DFT results

Calculations on a vacancy–H defect pair (V$_{\mathrm{Si}}$–H$_{\mathrm{i}}$) in zinc blende SiGe [F$\bar{4}$3m, no. 216] (an ordered alloy, charge +1, C3v symmetry, local vibrational mode: the highest of 2, mainly a stretch of Ge-H) with r²SCAN (remark: the cell may be too small) yield a kinetic energy distribution (KED) fraction for the H atom in the defect of 0.99 and an angle of the mode eigenvector to a ⟨111⟩ axis at the defect's hydrogen atom of 0 °.
Calculations on the reaction Mo((CH3)3CN)2(N(CH3)2)2* → Mo((CH3)3CN)2(CH3NCH2)(N(CH3)2)* + H* on Mo(110) precovered with 9.1 H per nm² (slab area 1.75 × 10⁻¹⁴ cm² per cell) with rev-vdW-DF2 yield a carbon-hydrogen distance in the activated complex (bond being broken) of 1.60 Å, an abs(ν$_{imag}$) at the TS, rigid slab of 912 1/cm, a net QTAIM charge on the adsorbate in the transition state of -1.67 e and a ZPE correction to the forward barrier of -0.15 eV.
Calculations on Zn on Si's site in diamond cubic Si [Fd-3m] (charge -2, no free-carrier scattering, 1e20 defects/cm³) with HSE06 (partly with r2SCAN force constants) + T-matrix and Boltzmann transport (remark: the same calculation in r2SCAN missed its lab check on dopants that give free carriers) yield a lattice thermal conductivity κ$_{L}$ at 200 K of 140 W/(m K), a lattice thermal conductivity κ$_{L}$ at 400 K of 71.2 W/(m K) and a lattice thermal conductivity κ$_{L}$ at 600 K of 49.1 W/(m K).
With binary-encounter-Bethe (BEB) theory on Hartree-Fock orbitals with an ωB97M-V threshold, we obtain for gaseous BCl2(NH2) (name: aminodichloroborane) (remark: not checked against measurements) an electron-impact TICS at 12 eV of 0.100 Å², an electron-impact TICS at 15 eV of 1.08 Å², an electron-impact TICS at 20 eV of 3.35 Å², an electron-impact TICS at 30 eV of 6.67 Å², an electron-impact TICS at 50 eV of 9.48 Å² and an electron-impact TICS at 70 eV of 10.1 Å².
Calculations on gaseous In(NEtMe)3 (name: tris(ethylmethylamido)indium) with ωB97M-V//ωB97X-D3(BJ) yield a nitrogen 2p content of the orbital vacated by vertical electron removal of 76 %, a hydrogen 1s content of the orbital vacated by vertical electron removal of 18 % and a r$_{rms}$ of the orbital vacated on vertical ionisation of 1.9 Å.
With ωB97M-V//ωB97X-D3(BJ) (ωB97X-V for some structures), we obtain for the oxidative addition reaction W(CO)$_{5}$ + SiH$_{2}$Cl$_{2}$ → W(SiH$_{2}$Cl)Cl(CO)$_{5}$ in the gas phase (remark: this method missed its lab check on activation energies) an enthalpy barrier at 298 K with respect to the free reactants on the singlet potential energy surface of -7.9 kJ/mol.
With PBEsol, we obtain for the 180° domain wall on (11-20) in wurtzite ZnSe (the armchair inversion boundary, at -3% biaxial strain across the polar axis) (remark: not checked against measurements) a γ$_{DW}$ of 201.3 mJ/m², an E$_{a}$ for one-step motion of the whole domain wall, per unit area of 154.6 mJ/m² and a polarization change across the domain wall of 125.8 μC/cm2.
Calculations on the reaction HCO* → CO* + H* on Al/Ni-terminated NiAl(110) with r2SCAN+rVV10//rev-vdW-DF2 (remark: not checked against measurements) yield a reaction energy for separately adsorbed reactants and products of -0.63 eV.
Calculations on wz-GaN with a cation-site B concentration of 12.5% (no applied stress, one quasirandom Ga$_{42}$B$_{6}$N$_{48}$ supercell, single-domain homogeneous reversal by way of the h-BN-type structure) with PBEsol yield a P$_{s}$ = ΔP/2 along the c axis of 140.7 μC/cm2.
With r²SCAN, we obtain for a substitutional H impurity at the N site (HN) in AlN (spin-1/2 defect with net charge -1, off-site H in a vacancy-interstitial-type geometry) an interatomic distance from H to each of its 2 nearest N among the neighbours of H and of its original site of 2.34 Å, a k$_{stretch}$(H–N) for the 2 nearest N neighbouring H or its starting site of 2.7 eV/Å², a 4th shortest H···Al contact distance among Al atoms adjacent to H or to its initial position of 2.42 Å, a radial force constant for the 4th shortest H–Al contact (counting Al atoms neighbouring H or its unrelaxed site) of -1.1 eV/Å², a hydrogen–nitrogen separation (3rd closest N atom neighbouring H or its initial position) of 2.44 Å and a radial force constant for the 3rd shortest H–N contact (counting N atoms neighbouring H or its unrelaxed site) of 2.7 eV/Å².
Calculations on the reaction TaCp(CO)* → Ta(Cp)* + CO* on Al-terminated Al3Ta(110) with harmonic transition-state theory on rev-vdW-DF2 (remark: this method missed its lab check on barriers; a much lower path may exist; an earlier saddle may be higher) yield a decadic logarithm of the forward rate coefficient in s⁻¹ at 200 °C of -4.4, a decadic logarithm of the forward rate coefficient in s⁻¹ at 300 °C of -1.3, a decadic logarithm of the forward rate coefficient in s⁻¹ at 400 °C of 0.9 and a log10(k$_{rev}$/s⁻¹) at 300 °C, per site at unit coverages of 7.6.
With RPBE on r2SCAN geometries, we obtain for the coherent twin boundary on (111) in Rh [Fm$\bar{3}$m, no. 225] (ε$_{⊥}$ = −3% (tension positive), energies as enthalpies at the resulting constant normal stress) (remark: not checked against measurements) a planar fault energy of 86.2 mJ/m².